Simulation summary

[DFT-HSE06] Mg2GaSbO6 (R3): theoretical direct band gap = 4.61 eV, theoretical Eg^SOC = 4.46 eV
[DFT-HSE06] Be2PN3 (Cmc21): theoretical direct band gap = 6.47 eV